First-principles data

Calculations on an Au atom occupying a Ga lattice site (Au_Ga) in β-Ga2O3 (C2/m, #12) (charge +1, spin 1/2, on the Ga site with 6 O at a mean 2.00 Å, about C1 symmetry, nucleus: Ga with 6 O at 1.91 to 2.19 Å, 3.17 Å from the atom with the most spin) with PBEsol on HSE06 geometries (remark: the isotropic part lacks core polarization) yield an isotropic hyperfine parameter a(⁶⁹Ga) of -20.7 MHz and a dipolar hyperfine coupling T(⁶⁹Ga) (A∥ = A_iso + 2T) of 0.34 MHz.
Calculations on Cd on Ga's site next to a vacancy of N in wurtzite GaN (P63mc) (charge +1, spin 1/2, about Cs symmetry, nucleus: Ga with 3 N at 1.89 Å, 3.24 Å from the atom with the most spin) with HSE06 (remark: this charge is never the stable one; the isotropic part lacks core polarization) yield an isotropic hyperfine parameter a(⁶⁹Ga) of -25.9 MHz and a dipolar hyperfine coupling T(⁶⁹Ga) (A∥ = A_iso + 2T) of 19.3 MHz.